Calculations on Ti4Ni3 (space group P6/mmm) with PBEsol+DMFT yield a largest lasting moment of a d shell in the paramagnet of 0.192 μB, a largest instantaneous moment of a d shell of 1.666 μB and a mass enhancement of the quasiparticles of 1.244. Calculations on ScNi3B2 (space group P6/mmm) with MS-B86bl yield a volume of 10 Å³/atom. With DFT (LDA), we obtain for Cd4MgSe5 (space group I-4m2) an energy of formation of -0.7 eV/atom. Calculations on FeB2 (space group P63/mmc) with DFT-HSE06 yield a calculated band gap of 0.0 eV. With DFT (LDA), we obtain for Ba2CrNbS5O (space group I4mm) (remark: not the ground state) a net moment of 0.3 μB/atom. With DFT-PBEsol, we obtain for CrB-type YSi (uniaxial strain ε = -1.6% along [100]) (remark: without LO-TO splitting) a top optical phonon of 348 cm-1. Calculations on V8MoWAl2 (space group I4/mmm) with r2SCAN+SOC yield an energy of formation of -0.1 eV/atom. Calculations on ZrHfZn (space group I4mm) with DFT-HSE06 yield a density of states within about 0.2 eV of the Fermi level of 0.596 states/eV per atom, a mean Fermi velocity of 4.535 10⁵ m/s, a shear modulus (Hill average) of 63.00 GPa, a Young's modulus (Hill average) of 158.2 GPa, an elastic constant C11 of 183.1 GPa and an elastic constant C12 of 51.26 GPa. Calculations on SrCa3Te2S2 (space group Cmmm) with DFT-PBEsol yield a calculated smallest direct gap of 1.666 eV. Calculations on Pb5Sn3Se8 (space group R-3m) with DFT-HSE06 yield a calculated band gap of 0.2 eV. With GAM, we obtain for ZrPd3B (space group Pm-3m) an energy of formation of -0.2 eV/atom. Calculations on BaSrAg4Ge2Si2 (space group Amm2) with WC yield a density of states within about 0.2 eV of the Fermi level of 0.333 states/eV per atom. With optB88-vdW, we obtain for InSbSTe2 (space group C2/m) (remark: doubtful: it includes the strain energy of another functional's geometry) an energy of formation of -0.3 eV/atom. With DFT-HSE06, we obtain for GaN a calculated band gap of 3.2 eV. When GaN (P63mc) is measured, the band gap is 3.39 eV (wurtzite, 298 K). With HSE12s, we obtain for GeS (space group P3m1) (+2% isotropic strain within the (0001) plane) a calculated band gap of 0.9 eV. Experimentally, unstrained GeS (phase not stated) has a band gap of 1.65 eV (direct). Calculations on In4C3 (space group R-3m) with MACE-MPA-0 (machine-learned potential) (remark: without LO-TO splitting) yield a top optical phonon of 350 cm-1. With DFT-r2SCAN, we obtain for tetragonal SiS2 (space group I-42d) a calculated smallest direct gap of 3.704 eV. Calculations on GaAlAs2 (space group Pmm2) with PET-OMat-S (machine-learned potential) yield an energy of formation of -0.4 eV/atom. With DFT-r2SCAN, we obtain for SrYAu2Ga2 (space group P-3m1) a density of 8.576 g/cm³, a mean distance to the nearest neighbour of 2.848 Å, a lattice constant a of 4.579 Å, a lattice constant c of 7.568 Å and a mean distance from the Ga site to its 3 nearest neighbours of 2.644 Å. With DFT-r2SCAN, we obtain for InAl2P3 (space group I-4m2) (at 4 gigapascals) a volume of 21 Å³/atom. Calculations on Ta2Ru3In (space group P4/mmm) with DFT-HSE06 yield an energy of formation of -0.5 eV/atom. With DFT-r2SCAN, we obtain for Cd4ZnTe5 (space group Imm2) an energy of formation of -0.6 eV/atom. Calculations on Nb2Ti2CN2 (space group Imm2) with PET-MAD-S 1.6 (machine-learned potential) (remark: without LO-TO splitting) yield a top optical phonon of 668 cm-1. Calculations on W5Ag (space group Cmmm) with DFT-PBEsol yield a density of states within about 0.2 eV of the Fermi level of 0.897 states/eV per atom. Calculations on MoW3O12 (space group Pm) with PET-MAD-S 1.6 (machine-learned potential) yield a volume of 14 Å³/atom. Calculations on BaCu2P2 (space group I4/mmm) with DFT-PBEsol yield a lattice constant a of 3.968 Å, a lattice constant c of 11.69 Å, a density of 5.889 g/cm³ and a mean distance to the nearest neighbour of 2.519 Å. With DFT-HSE06, we obtain for BaB2GeO6 (space group R-3) (remark: doubtful: it includes the strain energy of another functional's geometry) an energy of formation of -2.5 eV/atom. Calculations on CdTiO3 (space group R3c) with DFT-PBEsol yield an energy of formation of -2.3 eV/atom. Experiment gives CdTiO3 (hexagonal, R-3) a formation enthalpy of -1186.6 kJ/mol (298 K). Calculations on MgB2GeN4 (space group I-42m) (at 16 gigapascals) with DFT-r2SCAN yield a lattice constant a of 3.929 Å, a lattice constant c of 8.285 Å, a density of 4.534 g/cm³, a mean distance to the nearest neighbour of 1.679 Å, a shortest distance from B to its first shell of neighbours of 1.617 Å and a longest distance from B to its first shell of neighbours of 1.617 Å. With MS-B86bl, we obtain for HfTa2C2 (space group Immm) a density of states within about 0.4 eV of the Fermi level of 0.301 states/eV per atom. With DFT-r2SCAN, we obtain for Sc4TiVNi6 (space group C2/m) a lowest optical phonon at the zone centre (negative if imaginary) of 38.03 cm⁻¹. With DFT-r2SCAN, we obtain for MgSnS3 (space group Pnma) a mean electron mass of 0.26 m_e.